Calculated properties

Q: What does DFT (r2SCAN) give for NaBe2H5 (P321)?
A: The mean energy to give off all its H2 is 0.60 eV per molecule and the mass that it can give off as H2 is 10.94 %.

Q: What does DFT (r2SCAN) give for NaGaH3 (P2_1/c)?
A: The mean energy to give off all its H2 is 0.35 eV per molecule and the mass that it can give off as H2 is 3.16 %.

Task: estimate the DFT (r2SCAN) result for NaGaH2 (Pnma).
Answer: mean energy to give off all its H2 0.51 eV per molecule and mass that it can give off as H2 2.13 %